According to DFT (LDA), monoclinic (P21/c) Hf0.5Zr0.5O2 with Sc on 6.25% of the cation sites and compensating vacancies on 1.56% of the O sites (clamped to the polar phase's (001) plane at 0% biaxial strain, in its own lowest orientation, one quasi-random Hf15Zr15Sc2O63 cell) (remark: not checked against measurements) has a ΔE relative to the polar Pca2_1 film of -37.7 meV per formula unit.

At the DFT (r2SCAN) level, the orthorhombic antipolar polymorph of HfO2 with Pbca symmetry (lattice-matched to the polar phase's (011) plane under +1% biaxial strain, in its own preferred orientation by energy) (remark: not checked against measurements) shows a ΔE relative to the polar Pca2_1 film of -9.3 meV per formula unit.

According to r2SCAN+rVV10, P21/c ZrO2 (lattice-matched to the polar phase's (111) plane under +3% biaxial strain, in its own preferred orientation by energy) (remark: not checked against measurements) has a ΔE relative to the polar Pca2_1 film of -46.4 meV per formula unit.

According to DFT-PBEsol, Ce-doped tetragonal ZrO2 (P42/nmc) with 6.25% of the cation sites substituted (epitaxially strained to the (001) plane of the polar phase at -2% biaxial strain, in its own lowest-energy orientation, single Zr30Ce2O64 SQS) (remark: the same calculation in r2SCAN+rVV10 missed its lab check) has a ΔE relative to the polar Pca2_1 film of 1.3 meV per formula unit.

At the HSE06 on r2SCAN+rVV10 geometries level, non-polar orthorhombic (Pbcn) HfO2 with Ba on 3.12% of the cation sites and compensating vacancies on 1.56% of the O sites (clamped to the polar phase's (001) plane at 0% biaxial strain, in its own lowest orientation, one quasi-random Hf31BaO63 cell) (remark: not checked against measurements) shows a ΔE relative to the polar Pca2_1 film of 16.2 meV per formula unit.

According to r2SCAN+rVV10, Si-substituted Pca2₁ ZrO2, 6.25% of cation sites (epitaxially strained to the (001) plane of the polar phase at -2% biaxial strain, in its own lowest-energy orientation, single Zr30Si2O64 SQS) (remark: not checked against measurements) has a ΔE relative to the polar Pca2_1 film of -4.5 meV per formula unit.

At the r2SCAN+rVV10 level, monoclinic (P21/c) ZrO2 with Gd on 6.25% of the cation sites and compensating vacancies on 1.56% of the O sites (clamped to the polar phase's (111) plane at +2% biaxial strain, in its own lowest orientation, one quasi-random Zr30Gd2O63 cell) (remark: not checked against measurements) shows a ΔE relative to the polar Pca2_1 film of -0.2 meV per formula unit.

According to DFT (LDA), Ba-doped antipolar orthorhombic Pbca ZrO2 with 3.12% Ba on the cation sites and 1.56% charge-compensating O vacancies on the O sites (epitaxially strained to the (001) plane of the polar phase at -1% biaxial strain, in its own lowest-energy orientation, single Zr31BaO63 SQS) (remark: not checked against measurements) has a ΔE relative to the polar Pca2_1 film of -17.4 meV per formula unit.

According to DFT (r2SCAN), antipolar orthorhombic (Pbca) Hf0.5Zr0.5O2 with uncompensated vacancies on 1.56% of the O sites (clamped to the polar phase's (001) plane at -2% biaxial strain, in its own lowest orientation, one quasi-random Hf16Zr16O63 cell) (remark: not checked against measurements) has a ΔE relative to the polar Pca2_1 film of -42.0 meV per formula unit.

At the DFT (LDA) level, Ce-doped antipolar orthorhombic Pbca Hf0.5Zr0.5O2 with 6.25% of the cation sites occupied by Ce (epitaxially strained to the (111) plane of the polar phase at -1% biaxial strain, in its own lowest-energy orientation, single Hf15Zr15Ce2O64 SQS) (remark: not checked against measurements) shows a ΔE relative to the polar Pca2_1 film of -11.8 meV per formula unit.

According to DFT-PBEsol, antipolar orthorhombic (Pbca) Hf0.5Zr0.5O2 with Y on 6.25% of the cation sites and compensating vacancies on 1.56% of the O sites (clamped to the polar phase's (111) plane at 0% biaxial strain, in its own lowest orientation, one quasi-random Hf15Zr15Y2O63 cell) (remark: not checked against measurements) has a ΔE relative to the polar Pca2_1 film of -10.0 meV per formula unit.

At the HSE06 on r2SCAN+rVV10 geometries level, Pbcn Hf0.5Zr0.5O2 (epitaxially strained to the (111) plane of the polar phase at +3% biaxial strain, in its own lowest-energy orientation, single Hf16Zr16O64 SQS) (remark: not checked against measurements) shows a ΔE relative to the polar Pca2_1 film of -7.0 meV per formula unit.